AuGa₆La [P4/mmm, No. 123], at 10 GPa; DFT (r2SCAN) (remark: without LO-TO splitting); highest Γ-point phonon frequency: 291 cm-1
As₄Ge₂K₃Rb [Cm, No. 8]; DFT (PBEsol) (remark: without LO-TO splitting); highest Γ-point phonon frequency: 269 cm-1
Si₃Sn [Imm2, No. 44], +1.6% uniaxial strain along [001], other dimensions held; hybrid DFT (HSE06) (remark: without LO-TO splitting); highest Γ-point phonon frequency: 472 cm-1
CsSbSr [P4/nmm, No. 129]; DFT (r2SCAN) (remark: without LO-TO splitting); highest Γ-point phonon frequency: 136 cm-1